Formula, Method, Remark, Result
amorphous B26Co45Fe29, r2SCAN, a learned potential made the glass, harmonic specific heat at 500 K 0.513 kJ/(kg K); harmonic specific heat at 600 K 0.524 kJ/(kg K)
amorphous Si51Y25La18Zr6 oxide, r2SCAN+rVV10, a learned potential made the glass, harmonic specific heat at 500 K 0.613 kJ/(kg K); harmonic specific heat at 600 K 0.642 kJ/(kg K)
amorphous In0.85Sn0.08Al0.07O1.54, r2SCAN+rVV10, a learned potential made the glass, harmonic specific heat at 100 K 0.165 kJ/(kg K); harmonic specific heat at 150 K 0.241 kJ/(kg K); harmonic specific heat at 200 K 0.299 kJ/(kg K); harmonic specific heat at 250 K 0.341 kJ/(kg K); harmonic specific heat at 300 K 0.371 kJ/(kg K); harmonic specific heat at 400 K 0.409 kJ/(kg K)
amorphous Co68Ta20W12, r2SCAN, a learned potential made the glass; some cells are partly ordered, harmonic specific heat at 500 K 0.248 kJ/(kg K); harmonic specific heat at 600 K 0.249 kJ/(kg K)
amorphous Sb31Ge11S33Se25, r2SCAN+rVV10, a learned potential made the glass, harmonic specific heat at 100 K 0.217 kJ/(kg K); harmonic specific heat at 150 K 0.262 kJ/(kg K); harmonic specific heat at 200 K 0.286 kJ/(kg K); harmonic specific heat at 250 K 0.299 kJ/(kg K); harmonic specific heat at 300 K 0.307 kJ/(kg K); harmonic specific heat at 400 K 0.316 kJ/(kg K)
amorphous Si71Sr19La10 oxynitride with 63% N, r2SCAN+rVV10, a learned potential made the glass, harmonic specific heat at 100 K 0.194 kJ/(kg K); harmonic specific heat at 150 K 0.299 kJ/(kg K); harmonic specific heat at 200 K 0.388 kJ/(kg K); harmonic specific heat at 250 K 0.464 kJ/(kg K); harmonic specific heat at 300 K 0.526 kJ/(kg K); harmonic specific heat at 400 K 0.617 kJ/(kg K)
amorphous B0.58Na0.18Si0.18Zn0.06O1.38, r2SCAN+rVV10, a learned potential made the glass, harmonic specific heat at 100 K 0.343 kJ/(kg K); harmonic specific heat at 150 K 0.492 kJ/(kg K); harmonic specific heat at 200 K 0.619 kJ/(kg K); harmonic specific heat at 250 K 0.729 kJ/(kg K); harmonic specific heat at 300 K 0.823 kJ/(kg K); harmonic specific heat at 400 K 0.973 kJ/(kg K)
amorphous Si0.95Li0.05O1.925, r2SCAN+rVV10, a learned potential made the glass, harmonic specific heat at 500 K 0.985 kJ/(kg K); harmonic specific heat at 600 K 1.05 kJ/(kg K)
amorphous Fe66Co22B12, r2SCAN, a learned potential made the glass; some cells are partly ordered, harmonic specific heat at 500 K 0.465 kJ/(kg K); harmonic specific heat at 600 K 0.472 kJ/(kg K)
amorphous Ta0.9Ti0.1O2.45, r2SCAN+rVV10, a learned potential made the glass, harmonic specific heat at 500 K 0.366 kJ/(kg K); harmonic specific heat at 600 K 0.379 kJ/(kg K)
amorphous As39Se61, r2SCAN+rVV10, a learned potential made the glass, harmonic specific heat at 100 K 0.226 kJ/(kg K); harmonic specific heat at 150 K 0.269 kJ/(kg K); harmonic specific heat at 200 K 0.289 kJ/(kg K); harmonic specific heat at 250 K 0.300 kJ/(kg K); harmonic specific heat at 300 K 0.306 kJ/(kg K); harmonic specific heat at 400 K 0.313 kJ/(kg K)
amorphous Ge49In20Se31, r2SCAN+rVV10, a learned potential made the glass, harmonic specific heat at 100 K 0.211 kJ/(kg K); harmonic specific heat at 150 K 0.252 kJ/(kg K); harmonic specific heat at 200 K 0.271 kJ/(kg K); harmonic specific heat at 250 K 0.281 kJ/(kg K); harmonic specific heat at 300 K 0.286 kJ/(kg K); harmonic specific heat at 400 K 0.292 kJ/(kg K)
amorphous Si74N26 at 2.586 g/cm³, r2SCAN+rVV10, a learned potential made the glass, harmonic specific heat at 500 K 0.878 kJ/(kg K); harmonic specific heat at 600 K 0.916 kJ/(kg K)
amorphous Zn0.62In0.38O1.19, r2SCAN+rVV10, a learned potential made the glass, harmonic specific heat at 100 K 0.203 kJ/(kg K); harmonic specific heat at 150 K 0.287 kJ/(kg K); harmonic specific heat at 200 K 0.351 kJ/(kg K); harmonic specific heat at 250 K 0.395 kJ/(kg K); harmonic specific heat at 300 K 0.427 kJ/(kg K); harmonic specific heat at 400 K 0.465 kJ/(kg K)
amorphous O0.5714Zn0.2857Sn0.1429, r2SCAN+rVV10, a learned potential made the glass, harmonic specific heat at 100 K 0.201 kJ/(kg K); harmonic specific heat at 150 K 0.288 kJ/(kg K); harmonic specific heat at 200 K 0.355 kJ/(kg K); harmonic specific heat at 250 K 0.403 kJ/(kg K); harmonic specific heat at 300 K 0.438 kJ/(kg K); harmonic specific heat at 400 K 0.482 kJ/(kg K)
amorphous Si0.36Al0.32Ti0.25P0.07O1.875, r2SCAN+rVV10, a learned potential made the glass, harmonic specific heat at 100 K 0.255 kJ/(kg K); harmonic specific heat at 150 K 0.408 kJ/(kg K); harmonic specific heat at 200 K 0.536 kJ/(kg K); harmonic specific heat at 250 K 0.640 kJ/(kg K); harmonic specific heat at 300 K 0.725 kJ/(kg K); harmonic specific heat at 400 K 0.849 kJ/(kg K)